Simulation summary

When the reaction CuH2* → Cu vacancy + CuH2(g) at a top Cu atom (originally bonded to 4 Cl) on CuCl2(001) (simulation cell with a 1.67 nm² cross-section parallel to the surface) is calculated with HSE06-D3(BJ)//r2SCAN+rVV10 (remark: not checked against measurements; a lower magnetic state may exist; a state may be metastable; an electron also moves, which the equation doesn't show; electrons also move or pair; includes a rearrangement of the surface; its electronic state is in doubt), the desorption energy of the etch product is 4.44 eV.

When an O atom (bonded to 3 In and 1 Ga; 2.68 Å from the defect) at an O vacancy holding one H (charge -1; as H on metal; the missing O was bonded to 2 In, 1 Ga and 1 Zn; nearest metals In at 1.9 Å, Ga at 1.9 Å, Zn at 2.0 Å, In at 2.7 Å and Ga at 3.6 Å) in amorphous InGaZnO4 (cooled at 270 K/ps) is calculated with r²SCAN (remark: such values missed their lab check; a learned potential made the glass; it may ionize in a larger cell; metals trap two of the electrons, and in HSE06 such forms are almost never as stable as charge +1), the quadrupole coupling C_Q of ¹⁷O is 2.98 MHz and the field-gradient asymmetry η is 0.43.

When the reaction [C2H5S]* + Hf(NMe2)4 → NMe2* + [C2H5S]Hf(NMe2)3 (Hf(NMe2)4 = tetrakis(dimethylamido)hafnium) at a full inhibitor layer of ethanethiol (bound by EtSH → C2H5S* + ½ H2; 6.1 per nm²) on pristine W(110) (lateral cell area 1.48 nm², under 10 Pa of gas) is calculated with transition-state theory on rev-vdW-DF2//r2SCAN+rVV10 (remark: not checked against measurements; from a constrained structure, not a true saddle; with estimated vibrations), the log10 of the rate constant of the reaction from the adsorbed state in s⁻¹ (250 °C) is -40.9.

We ran PBE0-D3(BJ)//ωB97X-D3(BJ) on the abstraction reaction MoOCl3 + H → MoOCl2 + HCl in the gas phase (remark: the same calculation in ωB97M-V missed its lab check on activation energies) and found that its activation enthalpy at 298 K (from separated reactants, triplet path) is 6.9 kJ/mol.

When gaseous CoOCl (name: chlorooxocobalt) is calculated with r2SCAN-D4//ωB97X-D3(BJ) (remark: not checked against measurements; the double hybrid and the other functionals disagree; a ground state's spin is unsure), the adiabatic ionization energy is 10.56 eV.

We ran HISS on the H interstitial at SiO2/polar GaN interfaces (4.8 Å inside GaN from interface 2, where its N face (000-1) meets SiO2, charge +1 geometry bonded to 1 N, charge -1 geometry bonded to 3 Ga) (remark: one site in one model; the same calculation in HSE06 missed its lab check) and found that its transition level above valence band of GaN (+1/-1) is 3.27 eV.

We ran ωB97M-V//ωB97X-D3(BJ) on the reactant complex of the gas-phase reaction MoO2Br2 + SiH(OSiH3)3 → MoH(O)2Br + SiBr(OSiH3)3 (singlet; second reactant: a molecular model of a hydride; surface modeled: silica) (remark: not checked against measurements) and found that its enthalpy at 298 K relative to the separated reactants is -30.2 kJ/mol.

When interstitial C in Ta in Im-3m (most stable site, C next to 6 Ta, C taken from CH4 with release of H2) is calculated with RPBE on rescaled r2SCAN geometries (remark: the same calculation in r2SCAN missed its lab check on heats of solution), the solution energy (without zero-point energy) is 0.37 eV and the solution energy (with zero-point energy from r2SCAN) is -0.16 eV.

We ran PBEsol on HSE06 geometries on H in an interstitial position next to a Ti dopant on a Hf site in monoclinic HfO2 (charge 0, spin 1/2, about C1 symmetry, nucleus: Hf with 7 O at 2.05 to 2.25 Å, 3.4 Å from the atom with the most spin) (remark: hardly checked against measurements for such a metal; the isotropic part lacks core polarization) and found that its isotropic ¹⁷⁷Hf hyperfine coupling a is 5.68 MHz and its axial ¹⁷⁷Hf hyperfine coupling b (A∥ = a + 2b) is 0.18 MHz.

We ran HSE06 on r2SCAN geometries on a Ga atom (bonded to 4 O; 3.47 Å from the defect) at interstitial H (charge -1; as H on metal; nearest metals Ga at 1.7 Å, In at 2.1 Å, In at 2.4 Å, Zn at 2.8 Å and In at 3.0 Å) in a-InGaZnO (In:Ga:Zn = 1:2:1) (remark: such values missed their lab check; a learned potential made the glass; usually not the lowest form at this charge; includes a lasting rearrangement of the glass) and found that its quadrupole coupling C_Q of ⁷¹Ga is 19.1 MHz.

When the aqueous equilibrium N2H6²⁺ ⇌ N2H5⁺ + H⁺ (ligand, in any protonation state: hydrazine) is calculated with PBE0-D3(BJ)/SMD//B3LYP-D4 with no outer waters and a literature proton hydration energy (remark: the same calculation in ωB97M-V/SMD missed its lab check; the method's mean absolute error on like measurements is 3.8 log units), the pKa at 25 °C is -11.2.

We ran transition-state theory on ωB97M-V//PBE0-D3(BJ) on the gas-phase reaction Mo(OEt)6 → MoH(OEt)5 + MeCHO (remark: not checked against measurements) and found that its log10 of the high-pressure rate constant in s⁻¹ (200 °C) is -6.7, its log10 of the high-pressure rate constant in s⁻¹ (300 °C) is -3.2 and its log10 of the high-pressure rate constant in s⁻¹ (400 °C) is -0.7.

We ran ωB97M-V/C-PCM//B3LYP-D4 on the aqueous cleavage of the Si-H bond of SiH(SiH3)2-H (a cluster model of silicon) by HF (3 further explicit waters, etchant at 1 mol/L, associative path) (remark: this method missed its lab check) and found that its Gibbs energy of the reactant complex relative to the separated reactants (25 °C) is 36.0 kJ/mol, its Gibbs energy of the first transition state relative to the separated reactants (Si-F forms and 2 H transfers, 25 °C) is 98.0 kJ/mol, its Gibbs energy of the intermediate relative to the separated reactants (adduct, 25 °C) is 99.0 kJ/mol and its Gibbs energy of the product complex relative to the separated reactants (25 °C) is -32.4 kJ/mol.

When the reaction HF(g) → HF(surface, split or whole) on AlN(10-10), with one F on each top Al and one H on each top N, after adsorbing 8.6 HF per nm² (simulation cell with a 0.93 nm² cross-section parallel to the surface) is calculated with rev-vdW-DF2//r2SCAN+rVV10 (remark: not checked against measurements; a rebuilt layer, which a real surface needn't reach), the mean reaction energy (from zero up to this coverage) is -1.31 eV and the mean reaction energy (from 6.5 per nm² up to this coverage) is -1.78 eV.

We ran CCSD(T)//ωB97X-D3(BJ) on the gas-phase dissociative electron attachment e⁻ + Si(GeH3)F3 → SiF3 + GeH3⁻ (remark: not checked against measurements) and found that its thermochemical threshold energy at 0 K is 1.81 eV.

We ran LC-ωPBE-D3(BJ)/SMD//B3LYP-D4 on the aqueous cleavage of the Ge-H bond of GeH(GeH3)2-H (a cluster model of germanium) by water (helped by H3PO4) (with 3 extra water molecules treated explicitly, 1 mol L⁻¹ etchant, direct pathway involving no adduct) (remark: this method missed its lab check; a structure keeps a stray imaginary mode) and found that its Gibbs energy of the reactant complex relative to the separated reactants (25 °C) is 21.0 kJ/mol.

We ran HSE06 on r2SCAN geometries on a Zn atom (bonded to 5 O; to 4 O without the defect; 3.95 Å from the defect) at interstitial H (charge +1; as a hydroxyl; nearest metals Zn at 2.3 Å, Zn at 2.4 Å, Ga at 2.5 Å, In at 2.9 Å and In at 2.9 Å) in a-InGaZnO (In:Ga:Zn = 2:1:3) (remark: such values missed their lab check; a learned potential made the glass) and found that its quadrupole coupling C_Q of ⁶⁷Zn is -9.9 MHz.

When an O atom (neighbours Ga at 1.86 Å (which has 4 O), Zn at 1.95 Å (4 O), Zn at 2.00 Å (3 O), Zn at 2.24 Å (4 O); 2.69 Å from the defect) at an O vacancy (charge 0; the missing O was bonded to 4 Zn; nearest metals Zn at 1.6 Å, Zn at 1.7 Å, Zn at 1.8 Å, Zn at 1.9 Å and Zn at 2.7 Å) in a-InGaZnO (In:Ga:Zn = 1:3:6) (broadened by 1 eV, energy scale aligned to the experimental peak of ZnO) is calculated with LAK with a full core hole on r2SCAN geometries (remark: not checked against measurements; a learned potential made the glass), the peak cross-section of the O K-edge absorption (1st of 3 peaks) is 1.26 Mb, the peak cross-section of the O K-edge absorption (2nd of 3 peaks) is 0.75 Mb and the peak cross-section of the O K-edge absorption (3rd of 3 peaks) is 0.47 Mb.

We ran a collision-limit estimate on ωB97M-V//PBE0-D3(BJ) on the gas-phase reaction Hf(GeH3)(NMe2)3 → Hf(NMe2)3 + GeH3 (remark: not checked against measurements) and found that its log10 of an upper bound on the high-pressure rate constant in s⁻¹ (200 °C) is -14.8, its log10 of an upper bound on the high-pressure rate constant in s⁻¹ (300 °C) is -9.0 and its log10 of an upper bound on the high-pressure rate constant in s⁻¹ (400 °C) is -4.9.

We ran PBEsol ΔSCF on HSE06 geometries on the mean line of the regular Ga atoms inside the Al0.25Ga0.75N in a stack of Al2O3-on-Al0.25Ga0.75N heterostructure with (0001) substrate orientation (remark: one small model of the interface; the glass has partly ordered) and found that its difference of the Ga 2p binding energy from that of gaseous GaCl3 (the solid's counted from the valence band maximum of Al0.25Ga0.75N, and the gas's from the vacuum level) is -10.32 eV.

We ran HISS on an In dangling bond (backed by two As and one O) with Si in place of the In near the interface of HfO2 on In-terminated InAs(001) (0.2 Å into the InAs from interface 1, its upper cation-terminated (001) face against HfO2) (remark: one site in one model; one charge is only metastable; a nearby site is lower; a lower state of another sort isn't counted; its depth differs with its charge; the same calculation in HSE06 missed its lab check) and found that its transition level above valence band of InAs (+2/+1) is -0.66 eV.

When the reaction O-H* + Ru(acac)2(CO)2 → O-Ru(acac)(CO)2* + Hacac (Ru(acac)2(CO)2 = bis(acetylacetonato)dicarbonylruthenium) on Cu2O(100) model of the Cu native oxide, with 5.6 bridging OH sites per nm² (cell footprint 1.43 nm²) is calculated with r2SCAN+rVV10 (remark: this method missed its lab check on barriers; a higher saddle may lie on the way; an unconfirmed saddle), the activation barrier (from the adsorbed state) is 1.20 eV and the transition-state energy (relative to the separated reactants) is 0.06 eV.

When Si0.5Ge0.5(100) with OH on each dimer's Si and H on its Ge, on alternate sides of the row, with adsorbed HF (non-dissociative adsorption, θ = 0.82 nm⁻²) is calculated with r2SCAN+rVV10 (remark: one random arrangement of the alloy), the shortest hydrogen bond (F-H···O, from the adsorbate's H to the acceptor) is 1.56 Å and the largest change in F-H bond length on adsorption is 0.044 Å.

When Li in an interstitial position next to B at a substitutional site in diamond cubic Si (ground-state structure at each charge state q) is calculated with DD-r2SCAN, the lowest principal value of the elastic dipole (positive if it expands the crystal) (charge 0) is -8.4 eV, the middle principal value of the elastic dipole (positive if it expands the crystal) (charge 0) is -6.3 eV and the highest principal value of the elastic dipole (positive if it expands the crystal) (charge 0) is -6.3 eV.

When the dissociation of SiBr4 into SiBr3 and Br in the gas phase is calculated with CCSD(T)//ωB97X-D3(BJ) (remark: not checked against measurements), the bond dissociation energy at 0 K is 3.75 eV.

We ran DD-RSH-CAM on Sn on In's site in In3AlAs4 in P-43m (an ordered alloy) (remark: this method missed its lab check) and found that its highest stable charge is 1 e and its lowest stable charge is 0.00 e.

When free-standing wz-GaN(0001) (bulk space group P6_3mc, thickness of 5 cation layers) (no adsorbates) is calculated with r2SCAN+rVV10 (remark: not checked against measurements; it may have no barrier to the lower form; only metastable), the mean bond length of N bound to 3 cations (at the polarization's negative face) is 1.87 Å and the mean Bader charge of N bound to 3 cations (at the polarization's negative face) is -1.41 e.

When the gas-phase reaction Ni(acac)2 + AlH3 → NiH(acac) + AlH2(acac) (acac: acetylacetonate) is calculated with transition-state theory with Eckart tunneling on ωB97M-V//ωB97X-D3(BJ) (remark: not checked against measurements; in ωB97M-V at 300 °C it's limited by collisions, so only an upper bound; a ground state's spin is unsure; overstated, as the saddle lies below the reactants), the log10 of the reaction probability per collision (100 °C, high-pressure limit) is 0.0, the log10 of the reaction probability per collision (200 °C, high-pressure limit) is 0.0, the log10 of the reaction probability per collision (300 °C, high-pressure limit) is 0.0 and the log10 of the reaction probability per collision (400 °C, high-pressure limit) is 0.0.

When the gas-phase dissociative ionization e⁻ + AlMe(NH2) → Al(NH2) + CH3⁺ + 2 e⁻ is calculated with PBE0-D3(BJ)//ωB97X-D3(BJ) (remark: not checked against measurements), the thermochemical threshold energy at 0 K is 11.75 eV.

We ran ωB97M-V//ωB97X-D3(BJ) on gaseous Y(MeCp) (name: (methylcyclopentadienyl)yttrium) (remark: a ground state's spin is unsure) and found that its ground-state spin multiplicity is 1.

We ran RPBE + transition-state theory with r2SCAN vibrations on the surface vacancy V_Al on L1_2-structured Al3Zr(100) with a mixed Al–Zr top layer (unreconstructed surface, lowest-energy termination) (remark: the same calculation in r2SCAN missed its lab check on pure metals' adatoms) and found that its log10 of the defect's own diffusion coefficient in cm²/s at 300 °C is -22.3, its log10 of the surface mass-transport diffusivity δD in cm³/s at 100 °C (stoichiometric crystal) is -61.5, its log10 of the surface mass-transport diffusivity δD in cm³/s at 300 °C (stoichiometric crystal) is -43.2 and its log10 of the surface mass-transport diffusivity δD in cm³/s at 400 °C (stoichiometric crystal) is -38.1.

We ran HSE06 + transition-state theory with r2SCAN prefactors on H_i in amorphous Ga2O3 (model 2 (180 atoms/cell)) (remark: a learned potential made the glass; the activation energy is too high, to judge by measurements) and found that its log10 of the defect's diffusivity in cm²/s (at 100 °C, Fermi level at the conduction band minimum, with trapping at charge -1) is -22.3, its log10 of the defect's diffusivity in cm²/s (at 200 °C, Fermi level at the conduction band minimum, with trapping at charge -1) is -17.8, its log10 of the defect's diffusivity in cm²/s (at 300 °C, Fermi level at the conduction band minimum, with trapping at charge -1) is -14.9 and its log10 of the defect's diffusivity in cm²/s (at 400 °C, Fermi level at the conduction band minimum, with trapping at charge -1) is -12.8.